- Zr single atom on freestanding 1H-MoS2 (monolayer) with a 21.8° tilt grain boundary of 5-7 dislocation cores and S-S bonds, at the first-order saddle point of the penetration path: r2SCAN+rVV10 (remark: the spin state depends on the k-mesh) Hirshfeld moment of Zr 0.00 μB, net spin moment 2 μB
- Cu [Fm-3m], O migration by the interstitial mechanism: r2SCAN + harmonic transition-state theory (remark: this method missed its lab check on diffusivities) log10 of the diffusivity in m²/s (100 °C) -14.4, log10 of the diffusivity in m²/s (400 °C) -10.8, log10 of the diffusivity in m²/s (800 °C) -9.2, activation energy of diffusion (Arrhenius slope at 400 °C) 0.60 eV, log10 of the diffusion prefactor D0 in m²/s (400 °C) -6.3
- polar orthorhombic (Pca21) HfO2 with Ce on 12.5% of the cation sites, zero pressure, single Hf28Ce4O64 SQS realization, uniform (no nucleation or domain walls) switching through the tetragonal phase: r2SCAN+rVV10 (remark: this method missed its lab check; real films switch at far lower fields) intrinsic coercive field from the path's steepest slope (forward) 14.8 MV/cm, intrinsic coercive field from the path's steepest slope (backward) 14.3 MV/cm
- monoclinic HfO2(-111) ALD starting surface with 2.3 terminal hydroxyls and 2.3 bridging hydroxyls (OH) per nm², reaction O-H* + HfCp2Me2 → O-Hf(C5H5)2Me* + CH4 (first ligand exchange), in-plane supercell area 1.31 nm²: r2SCAN+rVV10 length of the new Hf-O bond in the product 1.95 Å
- aluminum [Fm-3m], Mn_Al-O_i pair, 3.41 Å pair in a 108-site cell, 2 host atoms common to both first shells, O–Al coordination number 4: PBEsol on rescaled r2SCAN geometries (remark: not checked against measurements; takes r2SCAN's k-mesh correction, which is too large for this functional; may not be converged with the k-mesh) binding energy (positive if they attract) 0.006 eV
- cation-deficient wurtzite AlN with 2.08% of cation sites vacant to compensate O on 6.25% of anion sites, homogeneous ferroelectric switching via the layered hexagonal (h-BN-like) state, Al47N45O3 supercell, zero external stress: HSE06 on r2SCAN+rVV10 geometries computed band gap (at the transition state) 4.69 eV
- Al on the Si site at the Σ11 (113)[1-10] symmetric tilt grain boundary in fluorite CoSi2, 1 solute atom per 0.94 nm²: DFT (PBEsol) (remark: not checked against measurements) segregation energy from a substitutional site in bulk CoSi2 (negative if bound) (most stable site) -0.58 eV
- pyrrole adsorbed on amorphous SiO2 with 4.1 F per nm², molecular adsorption, coverage 0.69 nm⁻²: RPBE-D3//r2SCAN+rVV10 (remark: not checked against measurements; one small patch, and a learned potential made the glass; the surface is metastable, as it has a lower form) adsorption energy (negative if bound) -0.45 eV
- 4H-SiC [P63mc], As on Si's site next to a vacancy of Si, 4H polytype, charge -2, spin 1/2, on the quasi-cubic site of Si and the quasi-cubic site of Si, about C1 symmetry, nucleus: C with 3 Si at 1.83 to 1.84 Å, with the most spin: PBEsol on HSE06 geometries isotropic ¹³C hyperfine coupling a 74.7 MHz, axial ¹³C hyperfine coupling b (A∥ = a + 2b) 45.3 MHz, net spin on the atom (in its Voronoi cell) 0.519 electrons
- fluorinated α-Al2O3(0001), θ(F) = 10.2 nm⁻², reaction Al* + 3 F* + 2 HCl(g) → Al vacancy + AlFCl2(g) + 2 HF(g) at a top Al atom (originally bonded to 3 F and 3 O), with surface reconstruction, 1.37 nm² surface cell: RPBE//r2SCAN+rVV10 (remark: r2SCAN+rVV10 missed its lab check on which materials etch; the starting site has a lower form; the surface has many rebuilt forms, and lower ones may exist) overall reaction energy per atom removed 3.25 eV
- CCO(a) → CO(a) + C(a) on the molybdenum (110) surface: RPBE//rev-vdW-DF2 activation barrier from the adsorbed reactant 0.64 eV
- amorphous Ta2O5 with 4.7 OH/nm², reaction [C2H5O]* + MoO2Cl2 → Cl* + [C2H5O]MoO2Cl at a full inhibitor layer of ethanol (bound by EtOH + OH* → C2H5O* + H2O; 4.7 per nm²), less one molecule per cell,, lateral cell area 1.27 nm², under 10 Pa of gas: transition-state theory on optB88-vdW//r2SCAN+rVV10 (remark: not checked against measurements; in the adsorbed product the ligand only bridges to the surface; no saddle was found; one patch of a glass that a learned potential made; the products lie above the transition state; the slab has a lower form; with estimated vibrations) log10 of the net rate per site in s⁻¹, ignoring competing reactions (250 °C) 3.6, log10 of the net rate per site in s⁻¹, ignoring competing reactions (400 °C) 3.7, log10 of the net rate per site in s⁻¹, ignoring competing reactions (550 °C) 3.4
- adsorption system of HCOOH on hydroxylated TiO2(001) (anatase), 4.7 terminal OH nm^-2, molecular adsorption, coverage 0.78 nm⁻²: r2SCAN+rVV10 (remark: not checked against measurements; the real surface's reconstruction is left out) adsorption energy (negative if bound) -0.89 eV
- first intermediate in the aqueous cleavage of the Ge-O bond of Ge(OH)F2-OGe(OH)3 (a cluster model of GeO2) by F⁻, 3 further explicit waters, etchant at 1 mol/L, associative path; at this point: adduct: B3LYP-D4/C-PCM Ge-O distance (bond to the leaving group) 1.776 Å
- clean W(110) surface, C atom (bonded to 3 H and C; C-C 1.50 Å) of intact adsorbed acetone, adsorbed at an areal density of 0.88/nm²: r2SCAN ΔSCF on r2SCAN+rVV10 geometries (remark: its lab check passed, but had no case like this) core-level C 1s binding energy (from the Fermi level, calibrated to one measured line) 284.60 eV
- bare Ru(0001), reaction HfCl4 → HfCl3* + Cl* at a full inhibitor layer of benzotriazole (bound by benzotriazole → C6H5N3*; 1.9 per nm²), 1.57 nm² cell: r2SCAN+rVV10 Bader charge of the reacting Ru atom at the transition state 0.13 e, Bader charge of the reacting Hf atom at the transition state 2.23 e, Bader charge of the reacting Cl atom at the transition state -0.51 e
- anatase TiO2 with 3 Ti replaced by Hf in a supercell of 8 formula units, one SQS supercell relaxed to zero stress, P2 symmetry, parent anatase axes, a ≤ b, clamped single-domain response at 0 K: DFT-LDA (remark: the same calculation in r2SCAN+rVV10 missed its lab check) lowest principal static permittivity 20.7, middle principal static permittivity 66.9, highest principal static permittivity 77.8
- native oxide of tungsten, modeled as amorphous WO3 with 4.1 OH per nm², reaction O-H* + Ru(EtCp)2 → O-Ru(EtCp)* + EtCpH (Ru(EtCp)2 = bis(ethylcyclopentadienyl)ruthenium) at a full inhibitor layer of (dimethylamino)trimethylsilane (bound by SiMe3(NMe2) + H* → SiC3H9* + C2H7N; 2.7 per nm²), lateral cell area 1.46 nm², under 10 Pa of gas: transition-state theory on r2SCAN+rVV10 (remark: not checked against measurements; a higher saddle may lie on the way; an unconfirmed saddle; one patch of a glass that a learned potential made; with estimated vibrations) Arrhenius activation energy of the reaction from the adsorbed state (250 °C) 3.42 eV, log10 of the prefactor of the reaction from the adsorbed state in s⁻¹ (250 °C) 13.2, log10 of the rate constant of the reaction from the adsorbed state in s⁻¹ (250 °C) -19.8, log10 of the reverse rate constant in s⁻¹ (250 °C) 10.9, log10 of the reaction probability per collision (250 °C) -32.7
- amorphous SiCN:H dielectric whose H atomic fraction is 39% (represented by Si36N22C28H54), reaction Si-H + H2O → Si-OH + H2 of one molecule with one Si-H bond, at one 1.5 Å bond picked for a low transition state, with the attacked Si bonded to 1 H, 1 N and 2 C, and the leaving H to 1 Si, in the product: r2SCAN+rVV10 (remark: the glass is a bond-switching model) Bader charge of the attacked Si 2.99 e, Bader charge of the molecule's O -1.45 e
- TiPt8 [I4/mmm], crystal structure from r2SCAN: HSE06 + Boltzmann transport with a constant relaxation time (remark: the same calculation in r2SCAN missed its lab check on Hall coefficients for a constant mean free path; the mean Hall coefficient's sign depends on the scattering that is assumed) ordinary weak-field Hall coefficient at 295 K (negative if electron-like) (field along a) -1.09 ×10⁻¹⁰ m³/C, ordinary weak-field Hall coefficient at 295 K (negative if electron-like) (field along c) -1.27 ×10⁻¹⁰ m³/C, ordinary weak-field Hall coefficient at 295 K (negative if electron-like) (averaged over directions) -1.15 ×10⁻¹⁰ m³/C
- α-gallium oxide, O-site F (F_O), q = +1, defect density 1×10²⁰ cm⁻³, without phonon-carrier scattering, orientational average: r2SCAN + T-matrix and Boltzmann transport (remark: this method missed its lab check on dopants that give free carriers) lattice thermal conductivity at 300 K (with only the defect's mass change) 16.3 W/(m K)
- CH3C on N-terminated ε-TaN(10-11): rev-vdW-DF2 (remark: this method missed its lab check) formation energy (against CH4(g) and H2(g)) 0.82 eV
- amorphous phase of InGaZnO4 (270 K/ps quench), Ga atom (bonded to 4 O; 3.21 Å from the defect) at interstitial H (charge -1; as a hydroxyl; nearest metals Zn at 2.5 Å, In at 2.5 Å, In at 2.7 Å, Zn at 2.7 Å and Zn at 2.8 Å): r2SCAN meta-GGA (remark: such values missed their lab check; a learned potential made the glass; the structure isn't a minimum in HSE06; it may ionize in a larger cell; metals trap two of the electrons, and in HSE06 such forms are almost never as stable as charge +1; includes a lasting rearrangement of the glass) quadrupole coupling C_Q of ⁷¹Ga 19.6 MHz, field-gradient asymmetry η 0.50
- Al occupying a Sc site at the coincidence-site-lattice Σ3 (112)[1-10] symmetric tilt boundary in L1_2 Al3Sc, 1.64 nm² per antisite atom: DFT (PBEsol) (remark: not checked against measurements; the cut leaves faces that lie above the crystal's plain ones) Rice-Wang change in the work of separation per antisite atom (negative if embrittling) (antisite atom at its most stable site on either fracture surface) -0.85 eV
- additional molybdenum atom in an a-C:H matrix with 36 atomic percent hydrogen, charge state 0, averaged over the lowest-energy site in each cell: r2SCAN+rVV10 on r2SCAN geometries (remark: not checked against measurements; the glass is a bond-switching model; an electronic state is unsure) solution energy (against bulk Mo) 2.07 eV, solution energy (against a free Mo atom) -3.92 eV
- single Al atom on freestanding monolayer h-BN with one N vacancy: r2SCAN+rVV10 (remark: this method missed its lab check) binding energy (at its deepest site, against the free atom, positive if bound) 2.31 eV, energy relative to the free atom (at the transition state for passing through) 0.18 eV, energy relative to bulk Al (at its deepest site) 1.42 eV, energy relative to bulk Al (at the transition state for passing through) 3.92 eV, energy relative to an adatom on the pristine sheet (at its deepest site) -2.01 eV, energy relative to an adatom on the pristine sheet (at the transition state for passing through) 0.48 eV
- HF adsorbed on a free monolayer of WSe2, coverage 0.66 per nm², intact: HSE06-D3//r2SCAN+rVV10 (remark: not checked against measurements) adsorption energy (negative if bound) -0.17 eV
- isolated Na⁰–Cs⁰ atom pair, collision treated classically, repulsive wall only, lowest state found, as a function of relative translational energy: scalar-relativistic MP2 (remark: not checked against measurements; the basis may hold a barely bound electron too tightly) momentum-transfer cross section (at 3000 eV) 0.529 Å²
- monoclinic (P21/c) Hf0.5Zr0.5O2 with Gd on 6.25% of the cation sites and compensating vacancies on 1.56% of the O sites, clamped to the polar phase's (001) plane at -2% biaxial strain, in its own lowest orientation, one quasi-random Hf15Zr15Gd2O63 cell: HSE06 on r2SCAN+rVV10 geometries (remark: not checked against measurements; 4f levels left out) highest filled level relative to the polar Pca21 film's (aligned at the anions) -0.08 eV, lowest empty level relative to the polar Pca21 film's (aligned at the anions) 0.35 eV
- amorphous GaZnO_x (Ga/Zn = 1/5), Ga atom (neighbours O at 1.81, 1.83 and 1.91 Å; H at 1.59 Å; nearest metal Zn at 2.87 Å; 1.59 Å from the defect) at an O vacancy holding one H (charge +1; as H on metal; the missing O was bonded to 2 Ga and 1 Zn; nearest metals Ga at 1.7 Å, Zn at 1.8 Å, Ga at 3.0 Å, Zn at 3.5 Å and Zn at 3.5 Å): LAK ΔSCF on r2SCAN geometries (remark: not checked against measurements; a learned potential made the glass; includes a lasting rearrangement of the glass; without the cell's charged background, about 0.2 eV higher per unit of positive charge) core-level Ga 2p binding-energy shift (relative to its element's mean in the defect-free film) 0.15 eV
- amorphous multicomponent oxide with In, Ga and Zn cations in a mole ratio of 2:1:1, O atom (bonded to 2 In and 1 Ga; 3.07 Å from the defect) at interstitial H (charge +1; as a hydroxyl; nearest metals Zn at 2.3 Å, Ga at 2.4 Å, Zn at 2.9 Å, Zn at 3.0 Å and In at 3.0 Å): r2SCAN meta-GGA (remark: such values missed their lab check; a learned potential made the glass; the structure isn't a minimum in HSE06) quadrupole coupling C_Q of ¹⁷O 5.77 MHz, field-gradient asymmetry η 0.50
- a-Si3N4 with an areal density of 4.3 per nm² for NH2 and 4.3 per nm² for NH, reaction N-H* + MoO2(acac)2 → N-MoO2(acac)* + Hacac (MoO2(acac)2 = bis(acetylacetonato)dioxomolybdenum) at a full inhibitor layer of acetic acid (bound by AcOH + NH2* → C2H3O2* + NH3; 4.3 per nm²), less one molecule per cell,, lateral cell area 1.16 nm², under 10 Pa of gas: transition-state theory on r2SCAN+rVV10 (remark: not checked against measurements; crowded by its periodic images; its edge-sharing tetrahedra may be unusually reactive; one patch of a glass that a learned potential made; the slab has a lower form; with estimated vibrations) log10 of the net rate per site in s⁻¹, ignoring competing reactions (150 °C) -7.7, log10 of the net rate per site in s⁻¹, ignoring competing reactions (250 °C) -7.0, log10 of the net rate per site in s⁻¹, ignoring competing reactions (350 °C) -6.5